Computed values

Compound & Case & Method & Normal kinetic energy of the H atom at 1.71 fs [eV] & Normal kinetic energy of the H atom at 3.93 fs [eV] & Normal kinetic energy of the H atom at 7.95 fs [eV] & Normal kinetic energy of the H atom at 14.23 fs [eV] & Normal kinetic energy of the H atom at 21.11 fs [eV] & Normal kinetic energy of the H atom at 28.25 fs [eV] \\
\hline
AlN(0001) with every top Al capped, three quarters by NH$_{2}$ and one quarter by NH$_{3}$ & recoil ejection of H from the surface, PKA: outermost H with 1 H–N bond to the surface, E$_{PKA}$ = 5.737 eV, direction: outward normal, cell: 1.00 nm², temperature: 0 K, one trajectory & r²SCAN molecular dynamics & 4.07 & 1.68 & 0.47 & 0.28 & 0.24 & 0.22 \\